DFT results

crystal, space group, theory, mean distance from Au to its 4 nearest neighbours [Å]
Li4AgAuF10, No. 38, DFT-PBE, 1.971